Computed values

DFT (r2SCAN) run on NiV2S4 in C2/m, (010) surface, 7.9 Å film finished: γ_surf = 0.7 J/m2
r2SCANh run on rhombohedral Ge4S2SeTe in R3m finished: calculated max. energy gap near EF = 0.754 eV, calculated occupied-unoccupied gap = 0.754 eV